Compound, Symmetry, System, Method, Remark, Result
hexagonal GaN, -, "complex formed by an In-on-Ga substitution and a missing N atom, net spin 1 μB at charge +2 and 0 μB at charge +1", HSE, such values missed their lab check, emission width at 0 K (electron capture at charge +2) 0.40 eV
diamond cubic Si, Fd-3m, "Pt on Si's site, net spin 1 μB at charge +1 and 0 μB at charge 0", r²SCAN, the spin is unsure; such values missed their lab check, emission width at 0 K (hole capture at charge 0) 0.08 eV
baddeleyite (ZrO2), -, "Te-on-O substitution, on the O site with 3 Zr neighbours at a mean 2.09 Å, net spin 1 μB at charge +1 and 0 μB at charge 0", DD-r2SCAN, it has rearranged away from the named sites; one charge is never the lowest (negative U); the host also self-traps holes; such values missed their lab check, emission width at 0 K (hole capture at charge 0) 0.44 eV
monoclinic HfO2, P21/c, "Nb on Hf's site next to a vacancy of O, on the O site with 4 Hf neighbours at a mean 2.20 Å, net spin 0 μB at charge +1 and 1 μB at charge 0", HSE, the host also self-traps holes; such values missed their lab check, emission width at 0 K (hole capture at charge 0) 0.50 eV